Computed values

DD-PBE0 on HSE06 geometries run on HfZrO4 (hafnium zirconium oxide) (Pc), complex of strontium replacing hafnium and tungsten replacing hafnium, polar orthorhombic phase, Hf and Zr in alternate (001) planes, charge -2, spin 1, about C1 symmetry finished: sum of Hf atomic spin populations = 0.02 electrons, sum of O atomic spin populations = 0.42 electrons, sum of Sr atomic spin populations = 0.00 electrons, sum of W atomic spin populations = 1.49 electrons, sum of Zr atomic spin populations = 0.07 electrons
HISS run on V_N + 2F defect close to the SiO2/GaN(1-100) interface, 0.5 Å into the GaN from interface 1 (remark: one site in one model; shallow levels aren't counted; its depth differs with its charge) finished: stable charge state at the VBM of GaN = 1 e, q (E_F at GaN CBM) = -1 e
PBEsol at r2SCAN's lattice run on AlN (aluminum nitride), complex of a nitrogen vacancy and a hydrogen interstitial defect, charge -1, C1 but nearly Cs symmetry, local vibrational mode: the 3rd highest of 3 finished: harm. freq. = 1118 cm⁻¹
optB88-vdW//rev-vdW-DF2 run on reaction Al(EtCp)I* → Al(EtCp)* + I* on Al-terminated Ni2Al3(10-11) (remark: this method puts whole depositions too far uphill) finished: reaction energy with each species adsorbed separately = -0.24 eV
r2SCAN ΔSCF run on GaAs (gallium arsenide), complex of magnesium replacing gallium and selenium replacing arsenic, charge 0, atom: Mg with 3 As at 2.53 Å and 1 Se at 2.59 Å, part of the defect (remark: such values missed their lab check, which had only other elements; one k-point can split like atoms by about 0.3 eV; the frozen core may make Mg's shifts 10 to 20% too large) finished: Mg 2p core-level binding energy shift relative to substitutional Mg on the Ga site in charge state -1 = 0.66 eV, Mg 2p initial-state CLS vs. Mg_Ga (q = -1) = 0.60 eV, final-state screening term in ΔE_B(Mg 2p) relative to Mg_Ga(q = -1) = 0.06 eV
a mean-field microkinetic model on RPBE//rev-vdW-DF2 (worse than guessing on published processes) run on thermal ALD of MoSi2 on Si-terminated hexagonal MoSi2(10-11) from Mo((CH3)3CN)2(N(CH3)2)2, then SiHCl3, then H2, doses: 10 Pa for 2 s then 100 Pa for 10 s then 100 Pa for 10 s, with 5 s purges (remark: this model missed its lab check; growth from the precursor alone may be false; the model has no sink for the precursor's carbon, so any that stays limits growth; some by-products' volatility is assumed; saturation is unsure, as dense layers rebuild the surface; no growth of MoSi2; that may be false, as this functional puts deposition too far uphill) finished: net Mo GPC at 400 °C = 0.00 atoms/nm², net Si GPC at 400 °C = 0.00 atoms/nm²
r2SCAN+rVV10 run on isolated Cu adatom on Au(111) under 1.5% biaxial compressive strain finished: nearest-neighbor Au distance at the saddle point of the minimum-barrier hop = 2.44 Å, height above the topmost atom of the clean surface at the saddle point of the lowest-barrier hop = 1.78 Å, net Bader charge at the saddle point of the lowest-energy hopping path = 0.32 e, absolute Hirshfeld spin moment of the adatom at the saddle point of the easiest hop = 0.00 μ_B
PBEsol run on otherwise H-covered Si(110), band of the twist of SiH2 bonded to Cl and Ge (one mode per cell) at the reacting site after the step SiH2Cl2(g) → SiH2Cl* + Cl* (at two bonded surface atoms (bare Si and bare Ge)), 1.3 nm² cell (remark: not checked against measurements; the product may have lower forms; rough, from few k-points) finished: IR band intensity per simulation cell (sum over both field directions parallel to the surface) = 15 km/mol
r2SCAN run on C (Fd-3m), complex of substitutional sulfur and a hydrogen interstitial defect, charge 0, Cs symmetry, local vibrational mode: the 3rd highest of 3, a bend or wag of H across its bond to S finished: proportion of the vibrational mode's kinetic energy localised on the hydrogen of the defect = 0.94, vibration angle of the defect's H atom from a ⟨111⟩ direction = 19 degrees
TASK run on C on Ga's site with added H near the interface of Al2O3 on GaN(0001), 1.3 Å into the GaN from interface 1, the Ga face, (0001), of GaN against Al2O3 (remark: one site in one model; a metastable level in HSE06; the passivant doesn't stay bonded at the defect; includes a wider rearrangement of the stack; the same calculation in HSE06 missed its lab check) finished: ε(-1/-2) − E_VBM, GaN = 2.80 eV
ωB97M-V/SMD//B3LYP-D4 run on the aqueous oxidation of the Si-Si bond of SiF3-SiH2SiH3 (a cluster model of silicon) by HO2⁻, 3 further explicit waters, etchant at 1 mol/L, multistep oxidation (remark: this method missed its lab check) finished: Gibbs energy of the fourth transition state relative to the separated reactants (2 Si-O bonds form, Si-Si breaks, O-O breaks and H transfer, 25 °C) = -18.9 kJ/mol, G(product complex) − G(separated reactants) at 25 °C = -599.0 kJ/mol
TASK on r2SCAN+rVV10 geometries run on 2H-MoSe2 (P63/mmc) with Sb on 1% of the Se sites (3.2×10²⁰ cm⁻³), bulk layered crystal, periodic array of neutral dopants, at the undoped r2SCAN+rVV10 lattice, no spin-orbit coupling (remark: not checked against measurements) finished: Fermi velocity relative to that of the undoped band, corrected for supercell zone folding = 0.92, Bloch character of the unfolded band at the Fermi energy = 85 %, projection of the band onto Sb atoms at the Fermi surface = 3.8 %, Fermi-surface band character from the original atom on the dopant site, before substitution = 0.3 %